[B3LYP-D4/C-PCM with no outer waters] Y(C₂H₅O₇P₂)(OH)(H₂O)₆⁻ (aq), dodecahedral, singlet, ligand bound by 1 phosphoryl O, protonated at alcohol O and phosphoryl O; ligand, in any protonation state: 1-hydroxyethane-1,1-diphosphonate: highest harmonic frequency = 3843 cm⁻¹
[B3LYP-D4/C-PCM with no outer waters] Ir(OH)₄(H₂O)₂⁻ (aq), octahedral structure, 2S + 1 = 1: highest harmonic frequency = 3782 cm⁻¹
[B3LYP-D4/C-PCM with no outer waters] aqueous [PtCl3(OH)2(H2O)]⁻, octahedral, singlet (remark: a species may have a lower form): highest harmonic frequency = 3751 cm⁻¹
[B3LYP-D4/C-PCM with no outer waters] [Ni(C₃H₅NO₂S)(H₂O)₃] in aqueous solution, octahedral, triplet, ligand bound by 1 amine N, 1 carboxyl O and 1 thiol S; ligand, in any protonation state: L-cysteinate: highest harmonic frequency = 3828 cm⁻¹
[B3LYP-D4/C-PCM with no outer waters] aqueous [Ir(NH₃)₄(H₂O)₂]4+ complex, octahedral, spin multiplicity 2: highest harmonic frequency = 3724 cm⁻¹
[B3LYP-D4/C-PCM with no outer waters] aqueous [WO(OH)5]²⁻, octahedral, doublet: highest harmonic frequency = 3817 cm⁻¹
[B3LYP-D4/C-PCM with no outer waters] In(C₃H₄N₂)₂(H₂O)₄³⁺ (aq), octahedral, singlet, ligand bound by 2 ring N, protonated at ring N ×2; ligand, in any protonation state: pyrazole: highest harmonic frequency = 3798 cm⁻¹
[B3LYP-D4/C-PCM with no outer waters] aqueous [MoO3F(OH)]²⁻, distorted trigonal bipyramidal, singlet: highest harmonic frequency = 3755 cm⁻¹